* hexagonal Ru5Co7 (P-6m2): PET-OMat-S (machine-learned potential) ΔHf 0.12 eV per atom
* NbV2C2 (R-3m): vdW-DF2 (remark: doubtful: it includes the strain energy of another functional's geometry) ΔHf -0.44 eV per atom
* monoclinic Sc4SbTeS2 (P2/m): r2SCAN ΔHf -1.66 eV per atom
* orthorhombic IrRh5Pt2Al8 (Fmmm): PBEsol ΔHf -1.03 eV per atom
* Ga6PNAs3Sb (Pm): AM05 ΔHf -0.24 eV per atom
* orthorhombic CoSn4 (Ccce): r2SCAN ΔHf 0.07 eV per atom
* KGaTe2 (I-42d): PBEsol ΔHf -0.63 eV per atom
* AlBP2 (Pmn21): SCAN+rVV10 (remark: doubtful: it includes the strain energy of another functional's geometry) ΔHf -0.37 eV per atom
* orthorhombic Sn2InSbTe5 (Cmc21): rVV10 ΔHf -0.21 eV per atom
* Ta5Ti3Si8 (Cm): PBEsol ΔHf -0.64 eV per atom
* orthorhombic BeZnS2 (Pmc21): PET-OMAD-S (machine-learned potential) ΔHf -0.95 eV per atom
* triclinic SrGe2O5 (P-1): MACE-MPA-0 (machine-learned potential) ΔHf -2.21 eV per atom
* Mg12Zn2AlGa (P4/mmm): OFR2 ΔHf -0.02 eV per atom
* tetragonal ZrPt5Zn4 (P4/mmm): r²SCAN+SOC (remark: doubtful: it includes the strain energy of another functional's geometry) ΔHf -0.67 eV per atom
* tetragonal CuIn (I4/m): r²SCAN+SOC (remark: doubtful: it includes the strain energy of another functional's geometry) ΔHf 0.05 eV per atom
* orthorhombic MgSiSbAs (I212121): LDA ΔHf -0.14 eV per atom